{"compound": "interstitial H in amorphous Sn-Zn oxide (Sn:Zn = 1:2)", "system": "154-atom sample no. 6", "method": "HISS + transition-state theory with r²SCAN prefactors", "remark": "a learned potential made the glass; the activation energy is too high, to judge by measurements on In-Ga-Zn oxides", "log10 of the defect's diffusivity in cm²/s (charge +1, at 100 °C)": -17.9, "log10 of the defect's diffusivity in cm²/s (charge +1, at 200 °C)": -14.3, "log10 of the defect's diffusivity in cm²/s (charge +1, at 300 °C)": -12.0, "log10 of the defect's diffusivity in cm²/s (charge +1, at 400 °C)": -10.3}